When the PtSi(101)/GeF₂(011) interface is calculated with r²SCAN+rVV10 with HSE06 band edges (remark: this method failed a lab check: a barrier's change between two metals on one substrate), the Schottky barrier to the conduction band is 2.70 eV and the Schottky barrier to the valence band is 2.44 eV.

When Rh(001) on a ZnTiO₃(0001) substrate is calculated with r²SCAN+rVV10, the interfacial distance is 1.92 Å.

When KCl(100) on top of CaCrO₄(110) is calculated with r²SCAN+rVV10, the work of separation (WoS) is 0.279 J m⁻², the shortest film–substrate distance is 2.57 Å and the interface dipole potential step ΔV is -0.730 eV.

We ran r²SCAN+rVV10 on Rh(111) on a tetragonal zirconia-structured HfO₂(101) substrate and found that its interfacial distance is 2.02 Å.